Simulation summary

Q: What does ωB97M-V/SMD//B3LYP-D4 give for the aqueous oxidation of the Ge-Ge bond of Ge(SiH3)2(OH)-GeH3 (a cluster model of SiGe) by peracetic acid (oxidation in a single elementary step, 1 molar etchant, 3 more waters included explicitly) (remark: this method missed its lab check; the change with temperature is unreliable; B3LYP-D4 and ωB97M-V disagree, so the saddle may be misplaced; probably too high, as this functional overestimates saddles with a long O-O bond; ωB97M-V's barriers for Ge and SiGe are far above those from measured etch rates)?
A: The ΔG‡(80 °C, largest rise from reactants or any earlier minimum) is 142.6 kJ mol⁻¹ and the log10 of the per-bond transition state theory rate in s⁻¹ at 80 °C in 1 M etchant is -8.2.